* K2BaTe (I4/mmm, #139): r2SCAN+rVV10 mass per unit volume 2.40 g/cc, energy above the convex hull of competing phases 51 meV/atom, atomization energy per atom 2.65 eV/atom, total density of states (TDOS) at E_F 0.55 per eV per atom
* LaY2C4 (C2/m, #12): vdW-DF3-opt2 mass per unit volume 4.79 g/cc, energy above the convex hull of competing phases 126 meV/atom, total density of states (TDOS) at E_F 0.46 per eV per atom
* RbTeO3 (I4mm, #107): r²SCAN mass per unit volume 5.11 g/cc, energy above the convex hull of competing phases 73 meV/atom, atomization energy per atom 3.65 eV/atom
* CsSiI3 (R3m, #160): r2SCAN+rVV10 mass per unit volume 4.38 g/cc, energy above the convex hull of competing phases 122 meV/atom, atomization energy per atom 2.78 eV/atom
* La3Cu3BiAs3 (R3c): r²SCAN mass per unit volume 7.77 g/cc, energy above the convex hull of competing phases 155 meV/atom, atomization energy per atom 4.38 eV/atom
* NdTiNbO6 (P3, #143): r²SCAN mass per unit volume 5.32 g/cc, energy above the convex hull of competing phases 39 meV/atom
* GaSbTe (R-3m, #166): r2SCAN+rVV10 mass per unit volume 5.52 g/cc, energy above the convex hull of competing phases 33 meV/atom, atomization energy per atom 3.02 eV/atom
* ZrCuAl4 (I4/mmm, #139): r²SCAN mass per unit volume 4.64 g/cc, energy above the convex hull of competing phases 19 meV/atom, atomization energy per atom 4.41 eV/atom, total density of states (TDOS) at E_F 0.29 per eV per atom